When a neutral Sr vacancy in SrFeRhAs2 [I-4m2] (25-atom cell) is calculated with r2SCAN+rVV10, the DOS near E_F (about ±0.4 eV) is 0.433 states/eV per atom. We ran LAK on Ga3B15P16O2 [P3, #143] (long dopant–dopant distance) and found that its DOS near E_F (about ±0.4 eV) is 0.094 states/eV per atom. When a neutral Si vacancy (9-fold site) in Ti4CuSi4 (titanium copper silicide) [C2/m, #12] (calculated in a cell of 27 atoms) is calculated with PBEsol, the DOS near E_F (about ±0.4 eV) is 0.650 states/eV per atom. When a neutral interstitial H atom in Mg-Tl compound Mg2Tl [P31m, #157] (calculated in a cell of 54 atoms) is calculated with HSE06, the DOS near E_F (about ±0.4 eV) is 0.306 states/eV per atom. When VFeCo4B8 (vanadium iron cobalt boride) [C2/m, #12] is calculated with PBEsol, the DOS near E_F (about ±0.4 eV) is 0.435 states/eV per atom, the spin polarisation near the Fermi level is 4.39 %, the largest single-site spin moment (m_max) is 1.531 μB and the mixing enthalpy with respect to Immm FeCo2B4 and Immm VCo2B4 is 8.304 meV per atom. We ran SOGGA on an Ag-for-Ni substitution in L10 NiPt (1 out of 16) and found that its DOS near E_F (about ±0.4 eV) is 1.498 states/eV per atom, its spin polarisation near the Fermi level is -36.04 %, its net spin magnetisation per cell is 16.18 μB and its largest single-site spin moment (m_max) is 0.768 μB. When a W-for-Nb substitution (3-fold site) in LiBa5Nb4O15 (lithium barium niobium oxide) [R-3m, #166] (1 out of 4) is calculated with r2SCAN, the DOS near E_F (about ±0.4 eV) is 0.166 states/eV per atom. We ran PBEsol on an Ag-for-Mg substitution (6-fold site) in Ca-Mg-Rh compound CaMg4Rh [Pmma, #51] (1 out of 16) and found that its DOS near E_F (about ±0.4 eV) is 0.509 states/eV per atom. We ran HSE06+D3(BJ) on a Br-for-S substitution (next to 2 Sn and 1 Ti) in ZrTiSn2S8 (zirconium titanium tin sulfide) [P2/m, #10] (1 out of 16) and found that its DOS near E_F (about ±0.4 eV) is 0.112 states/eV per atom. We ran HSE06 on an Y-for-Hf substitution (site 2 of 3) in Hf3TaAl2C2 (hafnium tantalum aluminum carbide) [P3m1, #156] (1 out of 12) and found that its DOS near E_F (about ±0.4 eV) is 0.280 states/eV per atom. When a Sr-for-Rh substitution in W-Rh compound WRh3 [P6_3/mmc, #194] (x_Sr = 8.33%) is calculated with r2SCAN+SOC, the DOS near E_F (about ±0.4 eV) is 0.745 states/eV per atom. We ran LDA on W3RhB3 [Cmcm] and found that its DOS near E_F (about ±0.4 eV) is 0.415 states/eV per atom. We ran r2SCAN+rVV10 on Cu substituting for Fe in Ba2FeWO6 [Fm-3m] (1 in 4) (remark: doubtful: the run may have ended in a false, metastable or unconverged electronic or spin state) and found that its DOS near E_F (about ±0.4 eV) is 0.226 states/eV per atom and its spin polarisation near the Fermi level is -92.55 %. We ran rMS-RPBEl on Y3PBi2 [P-3m1, #164] and found that its DOS near E_F (about ±0.4 eV) is 0.199 states/eV per atom. We ran r2SCAN on ThSi2-type YSi2 and found that its DOS near E_F (about ±0.4 eV) is 0.422 states/eV per atom. We ran OFR2 on ZrCuSn [Pnma] and found that its DOS near E_F (about ±0.4 eV) is 0.457 states/eV per atom. When a neutral Ge interstitial in Ge9C [Cm] (30-atom cell) is calculated with HSE03, the DOS near E_F (about ±0.4 eV) is 0.101 states/eV per atom. We ran r2SCAN+D3(BJ) on ordered HfSe1.2Te0.8 [Cm, #8] and found that its DOS near E_F (about ±0.4 eV) is 0.126 states/eV per atom. We ran r2SCAN+D3(BJ) on ZrIBr2 [Cmcm, #63] (remark: doubtful: the cell's symmetry or starting geometry may have kept it from a lower structure) and found that its DOS near E_F (about ±0.4 eV) is 0.560 states/eV per atom. When a vanadium-for-Hf substitution in ordered Hf0.5Ti1.5Al [P-3m1, #164] (1 out of 6) is calculated with N12, the DOS near E_F (about ±0.4 eV) is 1.042 states/eV per atom. We ran PBEsol on the Mg-Rh-In compound MgRh2In [Cmcm, #63] and found that its DOS near E_F (about ±0.4 eV) is 0.374 states/eV per atom. When a neutral Cu vacancy in CaYCu2Ge2 (calcium yttrium copper germanide) [P-3m1, #164] (calculated in a cell of 24 atoms) is calculated with r2SCAN+SOC, the DOS near E_F (about ±0.4 eV) is 0.487 states/eV per atom. We ran HSE12+SOC on Sn3Ge3Si [Cm, #8] and found that its DOS near E_F (about ±0.4 eV) is 0.015 states/eV per atom. We ran LDA on a Ga-for-In substitution in Mg-Ag-In compound Mg4Ag3In [P4/mmm, #123] (1 out of 4) and found that its DOS near E_F (about ±0.4 eV) is 0.265 states/eV per atom.